crystal; system; method; remark; energy relative to the bulk rutile (P42/mnm) phase and free HCl at 0 K [meV per cation]; energy of the crystal that it was cut from relative to the bulk rutile (P42/mnm) phase [meV per cation]
a free-standing (001) film of 6 cation layers cut from anatase (I41/amd) TiO2; 2×2 cell, with 3 HCl taken up on each face per 57 Å² cell; LDA on r2SCAN+rVV10 geometries; "not checked against measurements; these methods wrongly put other TiO2 phases below rutile"; -55.0; -35.8